formula, symmetry, system, functional, lattice constant a [angstrom], unit cell dimension c [angstrom], D_calc [g cm⁻³], mean nearest-neighbour distance [angstrom], shortest W–neighbor distance in the first coordination shell [angstrom], distance from tungsten to the furthest atom in its first coordination sphere [angstrom]
WAsBr, No. 187, at a pressure of 2 GPa, rev-vdW-DF2, 3.128, 13.59, 9.770, 2.631, 2.602, 2.659